Calculations on Pb substituting for Al in Al2B5N7 in C2 (1 in 6) with PET-OMat-S (machine-learned potential) yield a substitution energy of 8.30 eV. With PBEsol, we obtain for a silver dopant on a gold site (next to 6 Al and 3 Sc) in ScAuAl in P6̄2c, hexagonal (1 out of 12) (remark: doubtful) a substitution energy of 1.13 eV. With r2SCAN, we obtain for a calcium dopant on an yttrium site in YCu₂Al₃ in P6/mmm, hexagonal (1 out of 6) a substitution energy of 0.69 eV. With LDA, we obtain for a molybdenum dopant on an antimony site in Sc₂SbSe in Pnma, orthorhombic (1 out of 8) (remark: doubtful: it includes the strain energy of another functional's geometry) a substitution energy of 4.63 eV. With HSE06+D3(BJ), we obtain for a phosphorus dopant on a sulfur site (site 7 of 10) in Ta₃NbMoS₁₀ in Cm, monoclinic (1 out of 30) a substitution energy of 2.30 eV. With PBEsol, we obtain for Ni substituting for Co in MgTaRuCo in F-43m (1 in 8) a substitution energy of 0.10 eV. Calculations on a tin dopant on an indium site in InAl₄BAs₆ in P3m1, trigonal (1 out of 4) with r2SCAN+rVV10 (remark: doubtful: it includes the strain energy of another functional's geometry) yield a substitution energy of 1.05 eV. Calculations on a titanium dopant on an antimony site in KB₂SbO₆ in R3̄, rhombohedral (1 out of 4) with r2SCAN+D3(BJ)-ATM yield a substitution energy of -2.71 eV. Calculations on a bismuth dopant on a zirconium site in Co₂ZrSi₂ in I4/mmm, tetragonal (1 out of 5) with PBEsol yield a substitution energy of 4.48 eV. Calculations on Hf substituting for Y in LaYRu2Zn in Cm (1 in 6) with PBEsol yield a substitution energy of 0.15 eV. Calculations on a tellurium dopant on an arsenic site (site 6 of 8) in Ga₃AlAs₄ in P3m1, trigonal (1 out of 24) with PET-OMAD-S+D3(BJ) (machine-learned potential) yield a substitution energy of 0.30 eV. With r2SCAN+rVV10, we obtain for an yttrium dopant on a lanthanum site in potassium lanthanum sulfide in R3̄m, rhombohedral (1 out of 7) a substitution energy of 0.08 eV.